{"compound": "Pb2SnGeTe4", "space_group": "No. 74", "method": "HSE06", "remark": "without spin-orbit coupling", "computed E_gap [eV]": 0.4}
{"compound": "ZrTaCo2", "space_group": "No. 59", "method": "GGA-PBEsol", "enthalpy of formation [eV per atom]": -0.3}
{"compound": "CaGa2Si2", "space_group": "No. 164", "system": "spin polarisation off", "method": "r²SCAN", "enthalpy of formation [eV per atom]": -0.3}
{"compound": "LiFe2N2", "space_group": "No. 115", "method": "r²SCAN", "mean atomic volume [Å³/atom]": 10}
{"compound": "Ni2RhIn3", "space_group": "No. 65", "system": "double counting: fixed, bands: r2scan, kelvin: 600", "method": "r2SCAN+DMFT at 600 K with a fixed double counting", "share of the density of states projected onto magnetic ions at the poorer gap edge in dynamical mean-field theory (0 if there is no gap or a wide band sets it) [%]": 0.00}
{"compound": "Ni2·H2O", "space_group": "No. 35", "method": "r2SCAN+rVV10", "remark": "the magnetic order is undecided", "net spin moment [μB per atom]": 0.3}
{"compound": "ZrNiGe half-Heusler", "method": "r²SCAN", "energy of the ZrBeSi-type phase relative to this phase [meV atom⁻¹]": 134}
{"compound": "Ca2AlVO6", "space_group": "P21/c", "system": "ion: H, by: interstitial, directions: 3", "method": "a learned potential (on structures that it relaxed and DFT didn't)", "MLIP hydrogen interstitial migration energy for three-dimensional diffusion [eV]": 0.46}
{"compound": "YNiB", "space_group": "No. 64", "system": "spin polarisation off", "method": "r²SCAN", "enthalpy of formation [eV per atom]": -0.5}
{"compound": "MgHfTi2C2", "space_group": "P63/mmc", "method": "r²SCAN", "bulk modulus B [GPa]": 123}
{"compound": "Ag2Th2N2TeSe", "space_group": "No. 160", "system": "(0001)-oriented surface", "method": "r²SCAN", "surface energy per unit area [J/m2]": 0.6}
{"compound": "AgRuS3", "space_group": "No. 167", "method": "r2SCAN+rVV10", "theoretical density [g cm⁻³]": 5.86, "decomposition energy ΔEd (compound minus competing phases) [meV atom⁻¹]": 350, "E_coh [eV per atom]": 3.95}
{"compound": "Ti4GeN2", "space_group": "No. 63", "system": "(130)-oriented surface", "method": "r²SCAN", "E_vac − EF [eV]": 3.8}
{"compound": "Al3OF7", "space_group": "No. 63", "method": "r²SCAN", "theoretical density [g cm⁻³]": 3.50, "decomposition energy ΔEd (compound minus competing phases) [meV atom⁻¹]": 103, "E_coh [eV per atom]": 5.48}
{"compound": "SrNiF6", "space_group": "P2/c", "system": "no spin", "method": "r²SCAN", "theoretical density [g cm⁻³]": 4.42, "E_coh [eV per atom]": 4.19}
{"compound": "BaMg2Sn", "space_group": "No. 129", "method": "r²SCAN", "enthalpy of formation [eV per atom]": -0.5}
{"compound": "ZnSnAs2", "space_group": "R3m", "system": "start: HSE06", "method": "G0W0 from HSE06 with spin-orbit coupling", "energy margin of the topological classification (G0W0) [eV]": 0.12, "E_inv (G0W0, negative for inverted bands) [eV]": -0.12, "lasting inversion energy from one-shot GW [eV]": -0.12}
{"compound": "Fe11Ti4O24", "space_group": "No. 9", "method": "r2SCAN+U", "enthalpy of formation [eV per atom]": -2.1}
{"compound": "HfZr2C", "space_group": "No. 8", "method": "r²SCAN", "net spin moment [μB per atom]": 0.0}
{"compound": "V2Mo5N8", "space_group": "P31m", "method": "r²SCAN", "net spin moment [μB per atom]": 0.0}
{"compound": "VCr2CoAs3", "space_group": "No. 12", "method": "r2SCAN+rVV10", "enthalpy of formation [eV per atom]": -0.4}
{"compound": "HfTi2N4", "space_group": "No. 2", "method": "r²SCAN", "computed E_gap [eV]": 0.5}
{"compound": "AlPO4", "space_group": "No. 141", "method": "r²SCAN", "net spin moment [μB per atom]": 0.0}
{"compound": "CaSeO4", "space_group": "Imma", "method": "r²SCAN", "theoretical density [g cm⁻³]": 3.68, "decomposition energy ΔEd (compound minus competing phases) [meV atom⁻¹]": 35, "E_coh [eV per atom]": 4.44, "experimental value": "CaSeO4 (tetragonal, I41/a): density = 3.93 g/cm³"}